DFT results

## initially bare monoclinic ZrO2 (-111) surface at a HCl coverage of 0.8 nm⁻², 1.33 nm² supercell
r2SCAN+rVV10 results
mean Bader charge of added Cl bonded to 1 Zr: -0.73 e
mean Cl-Zr bond length for added Cl bonded to 1 Zr: 2.580 Å

## Al(110) slab, initially bare, with F surface coverage of 13.3 atoms per square nanometre, 0.90 nm² supercell
r2SCAN+rVV10 results
remark: a rebuilt layer, which a real surface needn't reach
Bader charge averaged over added fluorine atoms that each bind 2 Al and sit over 0.6 Å below one or more of those: -0.93 e
avg. F-Al bond length (added F bonded to 2 Al, ≥1 of them over 0.6 Å above it): 1.812 Å

## AlN(0001) with 75% of the surface Al atoms terminated by NH2 and 25% by NH3, after replacement of 1.0 NH2/nm² with F, 1.00 nm² supercell
r2SCAN+rVV10 results
remark: the polar slab has an unscreened field
mean Bader charge of added F bonded to 1 Al: -0.90 e
mean F-Al bond length for added F bonded to 1 Al: 1.721 Å

## initially clean α-MoO3(010) surface after adsorption of 0.8 HF molecules per nm², 1.29 nm² supercell
r2SCAN+rVV10 results
remark: the slab may be too thin
mean Bader charge of added H bonded to 1 F: 0.73 e
mean H-F bond length for added H bonded to 1 F: 0.932 Å